Calculated properties

We ran hybrid DFT (HSE06) on tetragonal lead iron protactinium oxide (PbFePa2O8) in I-4 and found that its calculated band gap is 0.00 eV. When monoclinic bismuth osmium selenide (BiOsSe) in P21/c is calculated with hybrid DFT (HSE06), the calculated band gap is 1.20 eV. When monoclinic strontium calcium aluminum antimonide (Sr2CaAl2Sb4) in C2/m is calculated with hybrid DFT (HSE06), the calculated band gap is 0.18 eV. We ran hybrid DFT (HSE06) on rhombohedral La-Y-Co compound LaYCo6 in R3m and found that its calculated band gap is 0.00 eV. When NiRuP4 in P2/m is calculated with hybrid DFT (HSE06), the calculated band gap is 0.00 eV. We ran hybrid DFT (HSE06) on rhombohedral scandium selenide (Sc2Se3) in R-3m and found that its calculated band gap is 2.04 eV. When Sc2Se3 (Fddd) is measured, the band gap is 2.13 eV. We ran hybrid DFT (HSE06) on 3R-NbS2 in R3m and found that its calculated band gap is 0.53 eV. As measured, NbS2 (2H, P63/mmc) has a band gap of 0 eV (a metal, no gap). When tetragonal Sn5Fe4ZnCu10S20 in I-42m is calculated with hybrid DFT (HSE06), the calculated band gap is 1.44 eV. We ran hybrid DFT (HSE06) on tetragonal GaLi2BS4 in I-4 and found that its calculated band gap is 4.02 eV. When SnV4Te8 in F-43m is calculated with hybrid DFT (HSE06), the calculated band gap is 0.00 eV. When triclinic strontium cobalt manganese oxide (Sr4CoMn2O9) in P1 is calculated with hybrid DFT (HSE06), the calculated band gap is 3.52 eV. We ran hybrid DFT (HSE06) on monoclinic Fe6OF11 in Cm and found that its calculated band gap is 1.79 eV.